Relaxed structures from a DFT study of the reaction C8H18O3P* + H2 → OctPO3H2 + H* at a full inhibitor layer of octylphosphonic acid (bound by OctPO3H2 → PC8H18O3* + ½ H2; 5.4 per nm²) on bare Cu(111)

They can include metastable forms and reference structures, such as a clean host or a free molecule. Learned potentials proposed many of the starting structures, and made any amorphous part.

A slab (C64Cu108H146O24P8), relaxed in r2SCAN+rVV10 with the first 54 atoms held:
350
Lattice="13.0813 0 0 -6.5407 11.3288 0 0 0 35" pbc="T T F"
Cu 2.907 0 6
Cu 7.267 0 6
Cu 11.628 0 6
Cu 0.727 1.259 6
Cu 5.087 1.259 6
Cu 9.448 1.259 6
Cu -1.454 2.518 6
Cu 2.907 2.518 6
Cu 7.267 2.518 6
Cu 0.727 3.776 6
Cu 5.087 3.776 6
Cu 9.448 3.776 6
Cu -1.454 5.035 6
Cu 2.907 5.035 6
Cu 7.267 5.035 6
Cu -3.634 6.294 6
Cu 0.727 6.294 6
Cu 5.087 6.294 6
Cu -1.454 7.553 6
Cu 2.907 7.553 6
Cu 7.267 7.553 6
Cu -3.634 8.811 6
Cu 0.727 8.811 6
Cu 5.087 8.811 6
Cu -5.814 10.07 6
Cu -1.453 10.07 6
Cu 2.907 10.07 6
Cu 1.454 0 8.055
Cu 5.814 0 8.055
Cu 10.174 0 8.055
Cu -0.727 1.259 8.055
Cu 3.634 1.259 8.055
Cu 7.994 1.259 8.055
Cu 1.454 2.518 8.055
Cu 5.814 2.518 8.055
Cu 10.174 2.518 8.055
Cu -0.727 3.776 8.055
Cu 3.634 3.776 8.055
Cu 7.994 3.776 8.055
Cu -2.907 5.035 8.055
Cu 1.454 5.035 8.055
Cu 5.814 5.035 8.055
Cu -0.727 6.294 8.055
Cu 3.634 6.294 8.055
Cu 7.994 6.294 8.055
Cu -2.907 7.553 8.055
Cu 1.454 7.553 8.055
Cu 5.814 7.553 8.055
Cu -5.087 8.811 8.055
Cu -0.727 8.811 8.055
Cu 3.634 8.811 8.055
Cu -2.907 10.07 8.055
Cu 1.454 10.07 8.055
Cu 5.814 10.07 8.055
Cu 2.182 1.247 10.099
Cu -0.034 2.512 10.106
Cu 4.349 2.504 10.07
Cu 8.693 2.468 10.147
Cu 10.881 3.732 10.104
Cu 2.167 3.76 10.143
Cu 6.551 3.757 10.099
Cu -0.014 4.991 10.095
Cu 4.349 5.033 10.089
Cu 8.717 5.019 10.054
Cu -2.181 6.275 10.102
Cu 2.187 6.266 10.081
Cu 6.545 6.297 10.115
Cu -0.006 7.548 10.081
Cu 4.349 7.532 10.098
Cu 8.709 7.545 10.099
Cu -2.176 8.778 10.075
Cu 2.178 8.799 10.106
Cu 6.535 8.791 10.136
Cu 0.004 10.045 10.116
Cu -4.388 10.074 10.132
Cu 4.351 10.064 10.092
Cu -2.211 11.315 10.123
Cu 6.521 11.31 10.083
Cu 6.524 1.248 10.155
Cu 10.867 1.228 10.161
Cu 2.158 11.305 10.154
Cu 0.724 1.265 12.033
Cu 5.083 3.782 12.031
Cu 0.726 6.237 12.009
Cu 5.047 1.244 12.133
Cu 2.915 2.516 12.13
Cu 9.422 3.739 12.066
Cu -1.464 4.981 12.097
Cu 7.256 5.049 12.077
Cu -3.629 6.288 12.068
Cu 5.116 6.3 12.123
Cu -1.422 7.512 12.144
Cu 2.878 7.508 12.107
Cu -3.603 8.811 12.054
Cu 5.034 8.761 12.095
Cu -1.472 10.044 12.069
Cu 2.933 10.047 12.142
Cu 5.093 11.324 12.144
Cu 11.582 2.458 12.183
Cu 0.725 3.74 12.206
Cu 2.907 5.022 12.168
Cu 7.306 7.587 12.218
Cu 0.743 8.792 12.152
Cu 7.212 10.068 12.173
Cu -3.711 11.321 12.23
Cu 0.654 11.286 12.175
Cu 9.373 1.208 12.264
Cu 7.213 2.532 12.251
O 8.674 4.994 13.661
H -1.954 4.562 13.813
O 4.355 2.053 13.872
H -1.556 5.217 13.922
O -3.151 9.146 13.926
O 6.139 10.623 13.917
O 1.333 8.011 13.981
O 3.055 5.089 14.112
O 5.297 6.295 14.057
O -1.012 7.145 14.125
O 3.948 9.409 14.088
O 11.629 2.287 14.154
O 0.687 3.653 14.209
O 7.815 7.772 14.233
O 0.281 11.234 14.165
O 2.403 0.521 14.272
O 9.113 0.968 14.313
O 7.046 3.221 14.338
P 8.17 4.129 14.839
H 1.002 5.207 14.848
P 3.651 1.15 14.898
H 9.506 2.423 14.944
P 4.275 5.538 14.897
H -2.254 7.084 14.931
P 0.309 7.34 14.888
H 6.596 8.166 14.933
P -3.994 8.329 14.89
P 5.199 9.865 14.869
H -1.06 11.271 14.857
H 1.115 1.066 15.009
P -0.283 2.764 14.998
H 5.617 3.803 14.981
H 2.671 9.713 14.979
P 8.03 0.197 15.065
O 4.635 0.042 15.408
O 9.374 3.3 15.408
O -3.133 7.134 15.439
O 0.825 5.979 15.452
O 5.897 8.635 15.513
O 0.478 1.545 15.624
O 4.988 4.305 15.567
O 2.059 10.181 15.624
H 6.976 5.855 15.921
H 3.116 7.277 15.967
H -5.091 10.069 16.047
H 10.68 0.291 16.079
H 2.579 2.878 16.089
H -1.486 4.458 16.115
H -0.722 9.044 16.123
H 6.783 1.792 16.245
C 7.74 5.147 16.247
C 3.806 6.507 16.326
C -4.367 9.306 16.344
C 4.835 10.823 16.344
C 3.269 2.082 16.381
H 8.645 5.726 16.444
C -0.058 8.218 16.407
C -0.812 3.667 16.458
C 7.506 1.038 16.562
H 4.203 2.581 16.646
H 4.709 7.033 16.646
H -3.431 9.831 16.563
H 5.78 11.315 16.587
H 0.08 4.17 16.842
H 0.863 8.675 16.77
H 8.377 1.585 16.936
H -1.553 6.8 17.115
H 10.764 2.297 17.186
H 2.324 5.168 17.155
H 1.891 0.682 17.304
H 6.482 3.712 17.267
H 7.348 7.939 17.307
H 3.484 9.393 17.27
H -0.471 10.928 17.304
C 7.314 4.379 17.499
C 3.209 5.718 17.486
C -0.694 7.352 17.501
C 4.352 9.997 17.541
C 2.745 1.3 17.583
C -1.472 2.87 17.574
C -4.845 8.522 17.562
C 6.921 0.171 17.678
H 8.142 3.75 17.843
H 3.933 4.973 17.83
H 0.033 6.605 17.833
H 5.139 9.295 17.835
H 3.525 0.622 17.948
H -4.072 7.807 17.862
H -0.759 2.147 17.985
H 1.127 10.776 18.02
H 10.413 4.523 18.244
H 6.13 6.013 18.245
H 1.593 2.967 18.286
H 2.137 7.405 18.284
H -1.868 8.946 18.342
H 9.8 0.308 18.402
H 7.183 10.197 18.396
H 5.724 1.764 18.477
C 6.882 5.31 18.626
C 2.837 6.637 18.64
C 2.319 2.252 18.696
C -1.959 3.803 18.675
C -1.134 8.203 18.684
C -5.176 9.442 18.73
C 3.988 10.883 18.725
C 6.463 1.039 18.843
H 7.734 5.923 18.945
H 11.413 0.118 19.05
H 3.18 2.854 19.017
H -1.114 4.402 19.043
H 3.73 7.183 18.972
H -4.277 9.999 19.026
H -0.277 8.78 19.055
H 7.309 1.637 19.208
H 9.615 2.493 19.476
H 5.441 3.972 19.494
H 1.326 5.359 19.485
H -2.609 6.842 19.476
H 0.852 0.944 19.558
H 6.438 8.154 19.628
H 2.527 9.551 19.574
H -1.531 10.994 19.637
C 10.469 3.08 19.842
C 6.307 4.564 19.822
C 2.222 5.902 19.819
C -1.731 7.397 19.831
C 1.7 1.552 19.896
C 7.338 8.704 19.933
C 3.412 10.11 19.904
C 5.858 0.259 20
H 7.042 3.837 20.189
H 2.921 5.132 20.171
H -1.008 6.637 20.156
H 4.135 9.353 20.238
H 2.423 0.846 20.326
H 11.176 2.35 20.259
H 8.055 7.943 20.267
H 0.05 10.865 20.382
H 0.519 3.232 20.536
H 9.29 4.742 20.535
H 5.17 6.22 20.595
H 1.157 7.589 20.622
H 8.87 0.445 20.724
H 4.674 1.893 20.739
H -2.841 9.026 20.69
H 6.288 10.388 20.757
C 10.004 4.016 20.947
C 1.224 2.514 20.977
C 5.889 5.477 20.965
C 1.858 6.821 20.975
C -2.118 8.268 21.018
C 5.392 1.162 21.134
C 6.996 9.623 21.097
C 3.033 11.008 21.074
H 2.073 3.112 21.334
H -2.223 4.607 21.302
H 6.76 6.051 21.306
H 2.755 7.365 21.299
H 10.463 0.229 21.413
H -1.235 8.828 21.354
H -5.184 10.169 21.407
H 6.243 1.751 21.501
H -0.293 1.231 21.801
H 8.497 2.721 21.775
H 4.392 4.181 21.814
H 0.35 5.551 21.838
H -3.597 6.954 21.872
H 1.531 9.714 21.914
H -2.635 11.154 21.933
H 5.498 8.363 21.991
C 9.37 3.289 22.124
C 5.281 4.734 22.147
C 0.561 1.821 22.159
C 1.251 6.089 22.162
C -2.7 7.498 22.195
C 4.757 0.415 22.297
C 6.408 8.894 22.297
C 2.418 10.267 22.253
H 10.075 2.542 22.51
H 5.988 3.974 22.502
H 1.951 5.316 22.505
H -1.985 6.73 22.518
H 1.26 1.097 22.596
H 7.108 8.118 22.631
H 3.122 9.508 22.617
H -1.067 11.017 22.701
H -0.605 3.508 22.794
H 8.245 4.962 22.863
H 4.209 6.417 22.942
H 7.88 0.628 23.017
H 3.587 2.073 22.996
H 0.209 7.78 22.974
H -3.748 9.169 23.039
H 5.391 10.596 23.117
C 0.092 2.786 23.238
C 8.951 4.219 23.253
C 4.904 5.65 23.304
C 0.904 7.007 23.325
C 4.29 1.341 23.412
C -3.047 8.396 23.376
C 2.028 11.193 23.397
C 6.084 9.82 23.461
H 0.947 3.375 23.589
H 9.825 4.786 23.591
H 5.798 6.191 23.637
H 1.807 7.541 23.643
H 9.459 0.408 23.736
H -2.145 8.93 23.696
H 5.145 1.922 23.776
H 6.996 10.348 23.765
H 11.632 1.526 24.104
H 7.442 2.926 24.127
H 2.762 0.044 24.245
H 3.386 4.369 24.179
H -0.606 5.733 24.225
H 8.528 7.114 24.272
H 0.487 9.939 24.271
C -0.572 2.097 24.422
C 8.327 3.49 24.435
H 4.565 8.579 24.39
C 4.285 4.913 24.483
C 0.299 6.275 24.515
C 3.638 0.609 24.577
C -3.644 7.648 24.56
C 1.391 10.473 24.577
C 5.488 9.099 24.662
H 0.115 1.397 24.904
H 9.032 2.777 24.871
H 4.983 4.183 24.9
H 1 5.543 24.923
H -2.942 6.909 24.953
H 2.076 9.737 25.006
H -2.209 11.227 25.032
H 6.181 8.352 25.056
H -0.899 2.819 25.174
H 8.023 4.185 25.22
H 4.004 5.602 25.282
H 0.032 6.966 25.317
H 3.312 1.304 25.354
H -3.901 8.331 25.373
H 1.114 11.173 25.368
H 5.252 9.796 25.47

A slab (C64Cu108H144O24P8), relaxed in r2SCAN+rVV10 with the first 54 atoms held:
348
Lattice="13.0813 0 0 -6.5407 11.3288 0 0 0 35" pbc="T T F"
Cu 2.907 0 6
Cu 7.267 0 6
Cu 11.628 0 6
Cu 0.727 1.259 6
Cu 5.087 1.259 6
Cu 9.448 1.259 6
Cu -1.454 2.518 6
Cu 2.907 2.518 6
Cu 7.267 2.518 6
Cu 0.727 3.776 6
Cu 5.087 3.776 6
Cu 9.448 3.776 6
Cu -1.454 5.035 6
Cu 2.907 5.035 6
Cu 7.267 5.035 6
Cu -3.634 6.294 6
Cu 0.727 6.294 6
Cu 5.087 6.294 6
Cu -1.454 7.553 6
Cu 2.907 7.553 6
Cu 7.267 7.553 6
Cu -3.634 8.811 6
Cu 0.727 8.811 6
Cu 5.087 8.811 6
Cu -5.814 10.07 6
Cu -1.453 10.07 6
Cu 2.907 10.07 6
Cu 1.454 0 8.055
Cu 5.814 0 8.055
Cu 10.174 0 8.055
Cu -0.727 1.259 8.055
Cu 3.634 1.259 8.055
Cu 7.994 1.259 8.055
Cu 1.454 2.518 8.055
Cu 5.814 2.518 8.055
Cu 10.174 2.518 8.055
Cu -0.727 3.776 8.055
Cu 3.634 3.776 8.055
Cu 7.994 3.776 8.055
Cu -2.907 5.035 8.055
Cu 1.454 5.035 8.055
Cu 5.814 5.035 8.055
Cu -0.727 6.294 8.055
Cu 3.634 6.294 8.055
Cu 7.994 6.294 8.055
Cu -2.907 7.553 8.055
Cu 1.454 7.553 8.055
Cu 5.814 7.553 8.055
Cu -5.087 8.811 8.055
Cu -0.727 8.811 8.055
Cu 3.634 8.811 8.055
Cu -2.907 10.07 8.055
Cu 1.454 10.07 8.055
Cu 5.814 10.07 8.055
Cu 2.176 1.253 10.097
Cu -0.033 2.514 10.101
Cu 4.345 2.508 10.069
Cu 6.56 3.754 10.098
Cu 10.904 3.761 10.146
Cu 0.001 5.003 10.134
Cu 4.348 5.035 10.088
Cu 8.717 5.01 10.059
Cu -2.178 6.258 10.091
Cu 2.182 6.259 10.084
Cu 6.553 6.284 10.123
Cu -0.013 7.539 10.071
Cu 4.366 7.527 10.09
Cu 8.71 7.543 10.093
Cu -2.194 8.794 10.055
Cu 2.163 8.797 10.096
Cu 6.531 8.786 10.136
Cu -0.007 10.046 10.098
Cu -4.394 10.066 10.137
Cu 4.348 10.063 10.096
Cu -2.217 11.327 10.109
Cu 2.153 11.315 10.13
Cu 6.516 11.311 10.089
Cu 10.873 1.233 10.171
Cu 6.524 1.257 10.151
Cu 8.71 2.477 10.166
Cu 2.17 3.756 10.15
Cu 0.71 1.264 12.033
Cu 5.1 3.778 12.014
Cu 9.457 6.27 12.048
Cu 5.04 1.245 12.128
Cu 2.921 2.518 12.145
Cu 9.467 3.754 12.101
Cu 7.286 5.03 12.105
Cu 0.755 6.279 12.056
Cu 5.131 6.283 12.133
Cu -1.491 7.549 12.06
Cu 2.916 7.522 12.058
Cu -3.626 8.823 12.083
Cu 0.683 8.794 12.14
Cu 5.031 8.757 12.107
Cu 2.888 10.031 12.112
Cu -1.507 10.059 12.05
Cu 0.627 11.278 12.142
Cu 11.577 2.486 12.194
Cu 0.719 3.743 12.197
Cu 2.924 5.022 12.179
Cu -1.421 5.069 12.22
Cu 7.317 7.564 12.201
Cu 7.209 10.054 12.174
Cu -3.731 11.309 12.207
Cu 5.081 11.315 12.161
Cu 9.374 1.186 12.254
Cu 7.22 2.513 12.263
O 8.769 4.803 13.727
O 0.842 7.522 13.776
O 4.215 1.953 13.853
O -2.876 8.748 13.942
O 6.007 10.491 13.895
O 0.765 3.337 14.134
O 5.393 6.113 14.069
O 3.979 9.037 14.145
O 0.211 11.069 14.118
O 9.159 0.523 14.168
O 11.497 2.378 14.198
O 3.078 5.061 14.184
O 7.924 7.659 14.193
O 2.359 0.303 14.268
O 7.11 3.028 14.335
O -1.126 6.005 14.253
H -1.091 11.179 14.839
P 3.569 1.012 14.886
H 10.165 2.729 14.881
P 8.248 3.905 14.872
H 1.802 5.37 14.944
P 4.375 5.393 14.934
H -2.403 6.413 14.946
P 0.083 6.74 14.862
P -3.849 8.06 14.895
H 6.722 8.076 14.94
H 2.669 9.37 14.886
P 5.18 9.653 14.887
H 0.988 0.847 14.951
P -0.285 2.639 14.978
H 5.688 3.617 14.951
P 1.496 11.2 14.956
O 1.928 9.769 15.442
O -1.928 11.3 15.407
O 0.309 1.297 15.535
O 9.422 3.077 15.477
O 5.017 4.088 15.522
O 1.077 5.756 15.544
O -3.158 6.798 15.507
O 6.039 8.535 15.543
H -1.158 8.486 15.898
H 10.577 0.057 16.048
H 6.991 5.588 15.966
H -4.898 9.847 16.021
H 2.424 2.708 16.059
H 3.284 7.12 16.088
H 6.96 1.533 16.199
H -1.36 4.344 16.171
C -0.385 7.789 16.236
C 7.758 4.881 16.29
C -4.197 9.071 16.336
C 4.739 10.605 16.344
C 3.143 1.939 16.359
C 3.973 6.331 16.405
H 0.508 8.384 16.439
C 7.627 0.717 16.487
C -0.705 3.524 16.479
H 8.646 5.469 16.523
H 4.059 2.472 16.621
H -3.259 9.579 16.579
H 5.665 11.119 16.61
H 4.892 6.834 16.715
H 8.543 1.188 16.854
H 0.212 3.987 16.85
H 10.877 2.116 17.174
H 2.537 4.921 17.214
H -0.411 10.636 17.179
H 1.772 0.545 17.295
H 6.461 3.463 17.289
H -1.676 6.385 17.262
H 7.487 7.693 17.251
H 3.336 9.233 17.272
C 7.325 4.09 17.52
C -0.81 7.012 17.485
C -4.731 8.295 17.542
C 4.241 9.785 17.536
C 2.647 1.141 17.561
C -1.37 2.695 17.578
C 3.382 5.522 17.557
C 0.443 11.189 17.58
H 8.134 3.42 17.83
H -0.001 6.338 17.783
H 4.998 9.042 17.807
H 3.427 0.44 17.882
H 4.133 4.818 17.931
H -3.965 7.594 17.89
H 1.162 10.445 17.939
H -0.651 1.974 17.98
H 1.558 2.815 18.349
H 10.471 4.304 18.268
H 6.231 5.758 18.324
H 2.194 7.156 18.286
H -1.901 8.668 18.325
H 7.202 9.939 18.313
H 9.779 0.128 18.447
H 5.778 1.458 18.356
C -1.158 7.927 18.65
C 6.513 0.737 18.736
C 2.283 2.074 18.711
C -1.881 3.601 18.691
C 6.964 5.019 18.673
C 2.924 6.437 18.683
C -5.137 9.22 18.682
C 3.948 10.673 18.74
H -0.271 8.502 18.946
H 3.169 2.65 19.012
H 7.849 5.596 18.971
H 3.775 7.036 19.032
H -4.271 9.817 18.997
H 4.863 11.199 19.041
H 7.357 1.339 19.102
H -1.052 4.218 19.064
H 9.711 2.27 19.494
H 1.432 5.129 19.516
H -2.58 6.58 19.536
H -1.502 10.722 19.548
H 0.84 0.754 19.596
H 5.526 3.692 19.558
H 6.484 7.913 19.568
H 2.49 9.351 19.608
C -1.702 7.16 19.848
C 1.699 1.357 19.918
C 10.567 2.855 19.855
C 6.397 4.282 19.875
C 2.312 5.691 19.858
C 7.372 8.477 19.882
C 3.379 9.91 19.928
C -0.64 11.302 19.902
H 7.132 3.553 20.24
H 3.024 4.938 20.222
H -0.959 6.421 20.175
H 8.097 7.727 20.225
H 2.433 0.644 20.315
H 11.282 2.124 20.255
H 4.103 9.154 20.261
H 0.083 10.567 20.281
H 0.539 3.028 20.613
H 9.394 4.509 20.578
H 5.272 5.947 20.64
H 1.21 7.364 20.643
H 8.843 0.248 20.748
H 4.745 1.623 20.653
H -2.804 8.805 20.683
H 6.29 10.148 20.695
C 5.464 0.888 21.039
C 1.258 2.305 21.024
C 10.114 3.78 20.976
C 5.99 5.205 21.014
C 1.92 6.608 21.006
C -2.078 8.053 21.02
C 7.006 9.393 21.042
C 3.01 10.814 21.096
H -2.109 4.371 21.322
H 6.864 5.778 21.347
H 2.804 7.168 21.337
H -1.195 8.618 21.345
H 10.442 0.037 21.426
H 6.328 1.472 21.385
H 2.117 2.9 21.362
H -5.184 9.952 21.357
H 8.618 2.483 21.824
H -0.227 1.001 21.871
H 4.497 3.91 21.863
H 0.418 5.329 21.869
H -3.55 6.74 21.884
H 5.522 8.111 21.93
H -2.563 10.907 21.883
H 1.514 9.524 21.95
C 4.845 0.158 22.223
C 0.63 1.596 22.215
C 9.494 3.052 22.16
C 5.382 4.468 22.198
C 1.314 5.875 22.194
C -2.658 7.295 22.206
C 6.42 8.66 22.241
C 2.405 10.075 22.28
H 10.205 2.307 22.54
H 2.019 5.109 22.543
H -1.94 6.535 22.539
H 1.346 0.874 22.629
H 6.091 3.713 22.558
H 7.131 7.899 22.586
H 3.111 9.313 22.637
H -0.98 10.752 22.615
H 3.711 1.833 22.94
H -0.535 3.268 22.889
H 8.38 4.73 22.905
H 4.291 6.144 22.979
H 0.261 7.565 22.993
H -3.723 8.965 23.028
H 5.372 10.354 23.04
H 7.88 0.437 23.059
C 4.417 1.097 23.343
C 0.174 2.546 23.313
C 9.089 3.987 23.291
C 4.994 5.386 23.348
C 0.956 6.797 23.351
C -3.018 8.2 23.375
C 6.07 9.588 23.397
C 2.03 10.999 23.43
H 9.968 4.555 23.617
H 5.287 1.672 23.679
H 1.031 3.136 23.656
H 5.88 5.938 23.681
H 1.856 7.335 23.672
H -2.122 8.744 23.696
H 6.972 10.129 23.708
H 9.465 0.211 23.762
H 11.74 1.261 24.186
H 7.584 2.707 24.191
H 3.482 4.098 24.223
H -0.556 5.523 24.247
H -3.64 11.148 24.229
H 8.56 6.916 24.272
H 4.558 8.33 24.316
H 0.495 9.744 24.314
C 3.788 0.383 24.531
C -0.466 1.838 24.498
C 8.477 3.266 24.484
C 4.378 4.647 24.527
C 0.346 6.067 24.54
C -3.617 7.457 24.561
C 5.468 8.868 24.595
C 1.403 10.276 24.614
H 9.183 2.55 24.914
H 5.08 3.92 24.944
H 0.235 1.139 24.964
H 1.047 5.336 24.953
H -2.912 6.724 24.962
H 6.168 8.135 25.006
H 2.091 9.538 25.034
H -2.052 11.002 24.979
H 3.487 1.09 25.306
H -0.789 2.548 25.263
H 8.19 3.967 25.271
H 4.093 5.334 25.327
H 0.074 6.759 25.339
H -3.882 8.142 25.369
H 5.211 9.568 25.393
H 1.134 10.974 25.41
